{"formula": "monoclinic niobium molybdenum germanide (NbMoGe₄)", "sg": "C2/m", "xc": "GAM", "DOS within ~0.2 eV of EF [states/eV per atom]": 0.305}
{"formula": "cubic intermetallic Pt₇In", "sg": "Fm3̄m", "xc": "vdW-DF-C09", "remark": "doubtful", "DOS within ~0.2 eV of EF [states/eV per atom]": 1.112}
{"formula": "monoclinic intermetallic Cu₂In", "sg": "C2/c", "xc": "r2SCAN", "DOS within ~0.2 eV of EF [states/eV per atom]": 0.271}
{"formula": "TiVGe", "sg": "I4/mmm", "case": "+1% uniaxial strain along [100], other dimensions held", "xc": "OFR2", "DOS within ~0.2 eV of EF [states/eV per atom]": 0.562}